DFT results

crystal	space group	functional	θ$_D$^el [K]
Ba$_2$TeSe$_2$S	P1, #1	DFT-PBEsol	156.6
K$_5$AuO$_2$Te	P4/mmm, #123	DFT-PBEsol	198.7
TiPt2Ag	I4/mmm	DFT-PBEsol	333.6
CdZn$_3$STe$_3$	R3m, #160	DFT-PBEsol	221.7
Cu$_2$CdSiS$_2$Te$_2$	C2, #5	MACE-MPA-0 (machine-learned potential)	230.6
LaAgNiZn	R3m, #160	HSE12s	213.9
SrZnC$_2$O$_6$	R-3, #148	BLYP	378.9
La$_2$TaNbS$_8$	C2, #5	PET-MAD-S 1.6 (machine-learned potential)	279.9
Na$_3$LiSn$_2$O$_6$	P1, #1	DFT-PBEsol	353.2
ScHfZnSn	P4mm, #99	DFT-PBEsol	246.5
Pb$_3$Ge$_5$	Amm2, #38	DFT-HSE06	208.7
GaSiO$_3$	P-31m, #162	BEEF-vdW	621.6
Y$_3$HfN$_4$	Cmmm, #65	DFT-PBEsol	602.8
In$_2$Ga$_3$N$_2$As$_3$	Imm2, #44	DFT-PBEsol	290.3
Zr$_2$TiRh	P4/mmm, #123	DFT-PBEsol	310.8
RbIn2TlSe4	P-6m2	DFT-PBEsol	195.9
Ti$_3$Ge	Cmcm, #63	DFT-PBEsol	434.2
Pb3S2Se	Immm	DFT-PBEsol	220.8
Ga2BSb3	P3m1	DFT-PBEsol	290.1
La$_4$CSeS$_2$	P2/m, #10	DFT-PBEsol	317.3
Al$_2$Ir	Pmmm, #47	DFT-r2SCAN	419.9
InAlPAs	P222$_1$, #17	PET-OMAD-S (machine-learned potential)	310.9
AlIn$_5$N$_6$	R3, #146	DFT-r2SCAN	432.8
CaHfAu$_2$	P4/mmm, #123	DFT-PBEsol	197.2